| compound | symmetry | case | method | work function [eV] |
|---|---|---|---|---|
| Ba$_2$Sr$_6$Ca(100) | C2/m, No. 12 | 6.2 Å thick film | hybrid DFT (HSE06) | 2.4 |
| ZrTaC | - | (110) slab, about 9 Å thick, orientation given in the ordered crystal's axes, with boron in place of the outermost carbon | DFT (r2SCAN) | 3.3 |
| SmRuGe(100) | P4/nmm, No. 129 | 4.3 Å thick film | DFT (PBEsol) | 3.4 |
| CoPdNi$_4$(11$\bar{2}$0) | P3m1, No. 156 | 7.6 Å thick film | DFT (PBEsol) | 4.6 |
| Ca$_2$Cu$_2$Ga | - | (100) slab, around 8 angstroms thick, outermost calcium swapped out for cadmium | GAM | 4.2 |
| PdAuIn$_2$(110) | P4/mmm, No. 123 | 7.0 Å thick film | DFT (LDA) | 4.7 |
| Fe$_2$Hf$_3$Si$_4$(010) | C2/m, No. 12 | 5.8 Å thick film | DFT (r2SCAN) | 4.4 |
| Hf$_2$ZrIrAu$_2$Al$_3$(010) | Amm2, No. 38 | 11.6 Å thick film | DFT (PBEsol) | 3.8 |
| ordered Hf$_{0.75}$Ti$_{0.25}$Te$_2$ | R$\bar{3}$m, No. 166 | 2D form, 3-layer stack | rev-vdW-DF2 | 5.0 |
| MgPd5Zn2 | I4/mmm | (100) surface, 10.2 Å film | vdW-DF-C09 | 4.4 |
| RhNiCuZn(110) | F$\bar{4}$3m, No. 216 | 4.1 Å thick film | DFT (r2SCAN) | 4.8 |
| BaMgAu$_2$Zn | - | (100) slab, thickness: approx. 9 Å | HISS | 3.4 |